First-principles data

Crystal; Space group; Functional; Volume per atom [A^3/atom]
SrTi2GeO6; P4/mmm; r2SCAN; 11.7
trigonal MoSSe; P3m1; PBE+D3(BJ); 18.5